Computed values

formula	case	functional	remark	quadrupole coupling C_Q of ⁷¹Ga [MHz]
InGaZnO4 (amorphous)	Ga atom (bonded to 5 O; 3.83 Å from the defect) at an O vacancy (charge +2; the missing O was bonded to 1 In and 3 Zn; nearest metals Zn at 2.0 Å, Zn at 2.1 Å, In at 2.3 Å, Zn at 2.6 Å and In at 3.2 Å)	LAK on r2SCAN geometries	such values missed their lab check; a learned potential made the glass	-20.2